Simulation summary

Crystal  Space group  Functional  Result
SnAl2Sc8  C2/m  DFT (r2SCAN)  V_zz(Al) 0.43 ×10²¹ V/m²; electric field gradient asymmetry η at the aluminum nucleus 0.37; absolute value of eQV_zz/h at the aluminum nucleus 1.51 MHz; frequency of the uppermost Al NQR line 0.441 MHz; V_zz(Sn) -4.05 ×10²¹ V/m²; electric field gradient asymmetry η at the tin nucleus 0.12
In2Pd2TiHfLi2  P-4m2  DFT (r2SCAN)  V_zz(Li) 0.00 ×10²¹ V/m²; V_zz(Hf) -1.18 ×10²¹ V/m²; electric field gradient asymmetry η at the hafnium nucleus 0.00; absolute value of eQV_zz/h at the hafnium nucleus 95.9 MHz; frequency of the uppermost Hf NQR line 20.6 MHz; V_zz(Ti) 0.34 ×10²¹ V/m²
Tl3Y2AcSe6  C2/m  r2SCAN+rVV10  V_zz(Y) 0.76 ×10²¹ V/m²; electric field gradient asymmetry η at the yttrium nucleus 0.53; V_zz(Ac) 12.1 ×10²¹ V/m²; electric field gradient asymmetry η at the actinium nucleus 0.31
lucabindiite (KAs4O6Cl)  -  r2SCAN+rVV10  V_zz(K) 1.45 ×10²¹ V/m²; electric field gradient asymmetry η at the potassium nucleus 0.00; absolute value of eQV_zz/h at the potassium nucleus 2.11 MHz; frequency of the uppermost K NQR line 1.06 MHz; V_zz(As) -25.6 ×10²¹ V/m²; electric field gradient asymmetry η at the arsenic nucleus 0.00
CaAuZn3  Cmcm  DFT (r2SCAN)  V_zz(Ca) 1.90 ×10²¹ V/m²; electric field gradient asymmetry η at the calcium nucleus 0.05; absolute value of eQV_zz/h at the calcium nucleus 1.87 MHz; frequency of the uppermost Ca NQR line 0.401 MHz
VSnKCl6  P312  r2SCAN+U+rVV10  V_zz(V) 6.88 ×10²¹ V/m²; electric field gradient asymmetry η at the vanadium nucleus 0.00; absolute value of eQV_zz/h at the vanadium nucleus 8.65 MHz; frequency of the uppermost V NQR line 1.85 MHz; V_zz(Cl) -8.10 ×10²¹ V/m²; electric field gradient asymmetry η at the chlorine nucleus 0.72
TiIn2LiCl6  P-1  r2SCAN+U  V_zz(Li) -0.029 ×10²¹ V/m²; electric field gradient asymmetry η at the lithium nucleus 0.52; absolute value of eQV_zz/h at the lithium nucleus 0.028 MHz; frequency of the uppermost Li NQR line 0.015 MHz; V_zz(In) 1.32 ×10²¹ V/m²; electric field gradient asymmetry η at the indium nucleus 0.68
Pt5Mn  P-62m  DFT (r2SCAN)  V_zz(Mn) 0.57 ×10²¹ V/m²; electric field gradient asymmetry η at the manganese nucleus 0.69; absolute value of eQV_zz/h at the manganese nucleus 4.54 MHz; frequency of the uppermost Mn NQR line 1.27 MHz
Ga2ZnTe2S2  C2  r2SCAN+rVV10  V_zz(Zn) -1.59 ×10²¹ V/m²; electric field gradient asymmetry η at the zinc nucleus 0.49; absolute value of eQV_zz/h at the zinc nucleus 4.70 MHz; frequency of the uppermost Zn NQR line 1.35 MHz; V_zz(Te) -29.0 ×10²¹ V/m²; electric field gradient asymmetry η at the tellurium nucleus 0.60
AlInZr  I41/amd  DFT (r2SCAN)  V_zz(Zr) -3.09 ×10²¹ V/m²; electric field gradient asymmetry η at the zirconium nucleus 0.76; absolute value of eQV_zz/h at the zirconium nucleus 13.1 MHz; frequency of the uppermost Zr NQR line 3.62 MHz; V_zz(In) 10.8 ×10²¹ V/m²; electric field gradient asymmetry η at the indium nucleus 0.85
VFe4Pt5  P4/mmm  DFT (r2SCAN)  V_zz(V) 1.74 ×10²¹ V/m²; electric field gradient asymmetry η at the vanadium nucleus 0.00; absolute value of eQV_zz/h at the vanadium nucleus 2.18 MHz; frequency of the uppermost V NQR line 0.468 MHz
Al3AuIrNiZr3  P-6  DFT (r2SCAN)  V_zz(Zr) 4.70 ×10²¹ V/m²; electric field gradient asymmetry η at the zirconium nucleus 0.09; absolute value of eQV_zz/h at the zirconium nucleus 20.0 MHz; frequency of the uppermost Zr NQR line 5.99 MHz; V_zz(Ni) 2.58 ×10²¹ V/m²; electric field gradient asymmetry η at the nickel nucleus 0.00
RhNiTa2  P4mm  DFT (r2SCAN)  V_zz(Ni) -3.75 ×10²¹ V/m²; electric field gradient asymmetry η at the nickel nucleus 0.00; absolute value of eQV_zz/h at the nickel nucleus 14.7 MHz; frequency of the uppermost Ni NQR line 7.34 MHz; V_zz(Rh) -11.9 ×10²¹ V/m²; electric field gradient asymmetry η at the rhodium nucleus 0.00
Ni3Ga2Te2  R-3m  DFT (r2SCAN)  V_zz(Ni) -4.05 ×10²¹ V/m²; electric field gradient asymmetry η at the nickel nucleus 0.75; absolute value of eQV_zz/h at the nickel nucleus 15.9 MHz; frequency of the uppermost Ni NQR line 8.64 MHz
Ba2DyBiO6  Fm-3m  DFT (r2SCAN)  V_zz(Ba) 0.00 ×10²¹ V/m²; V_zz(Dy) 0.00 ×10²¹ V/m²; V_zz(Bi) 0.00 ×10²¹ V/m²; V_zz(O) 7.38 ×10²¹ V/m²; electric field gradient asymmetry η at the oxygen nucleus 0.00; absolute value of eQV_zz/h at the oxygen nucleus 4.57 MHz
Cs2SiB4S9  C2  r2SCAN+rVV10  V_zz(Si) -1.30 ×10²¹ V/m²; electric field gradient asymmetry η at the silicon nucleus 0.53